{"formula": "NiTa4P", "sg": "Pmc21, no. 26", "xc": "r²SCAN", "formation energy [eV/atom]": -0.46}
{"formula": "OsTi3B4", "sg": "Pmmm, no. 47", "xc": "r²SCAN", "bulk modulus [GPa]": 267}
{"formula": "Ta3C", "sg": "C2/m, no. 12", "xc": "r²SCAN", "bulk modulus [GPa]": 237}
{"formula": "orthorhombic SrSi6N8 (110)/trigonal MgCl2 (0001)", "xc": "r2SCAN+rVV10", "shortest distance across [Å]": 3.18}